YZrTe2 in R-3m
functional: r2SCAN meta-GGA
cell volume per atom: 28 Å³ per atom

NaMgB4 in P6/mmm
functional: r2SCAN meta-GGA
calculated band-gap energy: 0.0 eV

Tl2Cd2O3 in P21/c
functional: HSE06 hybrid DFT
cell volume per atom: 19 Å³ per atom

hollandite titanium dioxide
functional: r2SCAN meta-GGA
bulk modulus: 110 GPa
observed: TiO2 (rutile, P42/mnm): bulk modulus = 210 GPa

CdZnBr4 in I41cd, temperature: 300
functional: r2SCAN meta-GGA
r2SCAN-BTE phonon thermal conductivity at 300 K, maximised over all directions: 0.26 W/mK
Tr(κL)/3 of the isotopically pure material at 300 K (BTE, r2SCAN functional): 0.21 W/mK
relative weight of four-phonon processes in the scattering of heat-conducting phonons at 300 K (r2SCAN Boltzmann transport): 20.3 %
phonon mean free path at 50% cumulative lattice thermal conductivity at 300 K (BTE, r2SCAN): 10.4 nm
κ_lat along the a axis at 300 K from the phonon Boltzmann equation in r2SCAN: 0.19 W/mK
b-axis lattice thermal conductivity at 300 K from the Boltzmann transport equation with r2SCAN: 0.19 W/mK

Mn2PtO6 in Pnnm, double counting: following, bands: pbesol, kelvin: 600, wavelength: 633
functional: PBEsol+DMFT at 600 K with no U on the anions
paramagnetic band gap in the DMFT optical calculation: 0.6 eV
reflectance at a wavelength of 633 nm from dynamical mean-field theory: 32 %
optical absorption coefficient α at λ = 633 nm (DMFT): 17.7 per μm
photon energy at α = 5 × 10⁴ cm⁻¹ for an insulator in DMFT: 1.3 eV
α_sol (200 nm insulator film, DMFT): 75 %

CsRb2InAs2 in Ibam, temperature: 300
functional: r²SCAN+rVV10
κL,c(300 K) from DFT (r2SCAN) + phonon BTE: 0.64 W/mK

InO (indium monoxide) in I4/mmm
functional: r2SCAN meta-GGA
volumetric mass density: 5.98 g cm⁻³
ΔE vs. competing phases: -7 meV atom⁻¹

α-potassium lutetium tungstate(110) slab
functional: r2SCAN meta-GGA
ionization energy: 6.9 eV

Ba2PbSe in Cmcm
functional: r²SCAN+rVV10
net spin moment: 0.0 μB per atom

ScSeS in P-1
functional: r2SCAN meta-GGA
formation energy from the elements: -1.7 eV per atom

LiGaAs in P-3m1
functional: HSE06 hybrid DFT
calculated band-gap energy: 0.5 eV

Nb2MoSe(001) slab in P4/nmm
functional: DFT (PBEsol)
surface energy: 0.1 J m⁻²

FeAl(BO3)2 in R-3, temperature: 300, grain: 20
functional: Boltzmann equation in PET-OMat, on a structure that the potential relaxed and DFT didn't
remark: without scattering by spins
mean lattice thermal conductivity κL at 300 K (BTE, machine learning potential): 18.66 W/mK
lattice thermal conductivity (LTC) along the highest-LTC direction, MLFF-based BTE, 300 K: 19.15 W/mK
LTC in the most thermally resistive direction at 300 K from the phonon Boltzmann equation with MLIP force constants: 17.69 W/mK
ratio of κL along the most conductive direction to that along the least conductive at 300 K (Boltzmann transport, ML interatomic potential): 1.08
average isotopically pure lattice thermal conductivity at 300 K (BTE, machine-learning potential): 18.90 W/mK
κ_lat (a axis, 300 K, MLIP-BTE): 19.15 W/mK

ZrRuOsSn in F-43m, temperature: 300
functional: r²SCAN+rVV10
r2SCAN-BTE phonon thermal conductivity at 300 K, maximised over all directions: 19.42 W/mK
Tr(κL)/3 of the isotopically pure material at 300 K (BTE, r2SCAN functional): 22.45 W/mK
relative weight of four-phonon processes in the scattering of heat-conducting phonons at 300 K (r2SCAN Boltzmann transport): 6.6 %
phonon mean free path at 50% cumulative lattice thermal conductivity at 300 K (BTE, r2SCAN): 34.1 nm
κ_lat along the a axis at 300 K from the phonon Boltzmann equation in r2SCAN: 19.42 W/mK
b-axis lattice thermal conductivity at 300 K from the Boltzmann transport equation with r2SCAN: 19.42 W/mK

Ag2ZnIn7(211) slab in I4/mmm
functional: r2SCAN meta-GGA
surface energy: 0.5 J m⁻²